First-principles data

[LDA] a 5-layer stack of WS2 in AbA CaC AcA CbC BcB stacking, sites lettered from the bottom, anions in capitals (remark: not checked against measurements): lattice constant (fixed at the lone layer's) = 3.131 Å, electrostatic potential step (vacuum above minus below) = 0.8 mV, out-of-plane 2D polarization (positive upward) = 0.007 pC/m